{"compound": "tetragonal intermetallic Y2ScRh3(101) surface", "space_group": "P4/mmm", "system": "film 9.4 angstroms in thickness", "method": "PBEsol", "surface energy [J/m²]": 1.88}
{"compound": "VIr5", "space_group": "Cmmm", "system": "(100) surface, 7.6 Å film", "method": "vdW-DF2", "remark": "doubtful: it includes the strain energy of another functional's geometry", "surface energy [J/m²]": 2.79}